- Li2Ge(OH)6 (space group P-3): r²SCAN+rVV10 magnetic moment 0.0 μB per atom
- BiZr31O64 (bismuth zirconium oxide) (space group I-4m2, #119): DFT-r2SCAN formation energy -3.6 eV per atom